crystal & system & method & remark & average cation Bader charge in cation layer 1 [e] & average cation Bader charge in cation layer 2 [e] & average cation Bader charge in cation layer 3 [e] & average cation Bader charge in cation layer 4 [e] & average cation Bader charge in cation layer 5 [e] & average cation Bader charge in cation layer 6 [e] \\
\hline
a shorted capacitor of polar (Pca21) Hf0.5Zr0.5O2 (001) between Mo(110) electrodes & 8 cation planes thick, ordered alloy, bcc Mo strained to fit the film, abrupt single-domain model, polarization counted from cubic fluorite, polarized from bottom to top, with one added H atom between cation planes 7 and 8 from the bottom, one per 79 Å², neutral cell, planes counted from the interface that the polarization points away from & r2SCAN+rVV10 & not checked against measurements & 2.45 & 2.67 & 2.67 & 2.67 & 2.67 & 2.67 \\
shorted Hf₀.₅Zr₀.₅O₂-based FeCAP (Pca21 phase, (111) orientation) with Pt(111) electrodes & 6 cation planes thick, ordered alloy, fcc Pt strained to fit the film, abrupt single-domain model, polarization counted from cubic fluorite, with 1 O added for each outermost cation at its top interface, polarized away from the top interface, planes counted from the interface that the polarization points away from & r2SCAN+rVV10 & not checked against measurements; an electrode reconstructed & 2.66 & 2.67 & 2.68 & 2.67 & 2.67 & 2.58 \\
a shorted capacitor of wurtzite Al0.67Sc0.33N (0001) between Ru(0001) electrodes & 8 cation planes thick, ordered alloy with zigzag chains of the rarer cation, hcp Ru strained to fit the film, abrupt single-domain model, polarized from bottom to top, with one N moved from the film's outermost layer into the electrode at the bottom interface, one per 83 Å², neutral cell, planes counted from the interface that the polarization points away from & r2SCAN+rVV10 & not checked against measurements & 2.16 & 2.23 & 2.23 & 2.23 & 2.23 & 2.23 \\
shorted Hf₀.₅Zr₀.₅O₂-based FeCAP (Pca21 phase, (111) orientation) with Ir(111) electrodes & 6 cation planes thick, ordered alloy, fcc Ir strained to fit the film, abrupt single-domain model, polarization counted from cubic fluorite, with 1/2 O added and 1/2 H added for each outermost cation at its top interface, polarized away from the top interface, planes counted from the interface that the polarization points away from & r2SCAN+rVV10 & not checked against measurements & 2.65 & 2.67 & 2.67 & 2.67 & 2.67 & 2.56 \\
a shorted capacitor of polar (Pca21) ZrO2 (001) between Ti-ended TiN(111) electrodes & 8 cation planes thick, rock-salt TiN strained to fit the film, abrupt single-domain model, polarization counted from cubic fluorite, with 1/2 O removed and 1/2 N added for each outermost cation at its top interface, polarized toward the top interface, planes counted from the interface that the polarization points away from & r2SCAN+rVV10 & not checked against measurements & 2.20 & 2.67 & 2.68 & 2.68 & 2.68 & 2.67 \\